Calculated properties

Crystal  Symmetry  Method  Remark  Energy relative to the composition-weighted average of CdS and HgS in their F-43m forms [meV atom⁻¹]
ordered Cd0.25Hg0.75S  #215  HSE03  doubtful: it includes the strain energy of another functional's geometry  0.482